DFT results

Compound	Space group	Functional	Shear modulus [GPa]	Young's modulus [GPa]	Poisson ratio	Density [g/cm³]	Hydrostatic bulk modulus [GPa]	Universal anisotropy index
rhombohedral lacunar spinel GaMo4Se8	-	DFT-r2SCAN	49.2	123	0.25	6.69	83.4	0.11
Fe(H2PO2)3	R-3, no. 148	r2SCAN+rVV10	19.6	46.5	0.19	2.57	18.9	2.8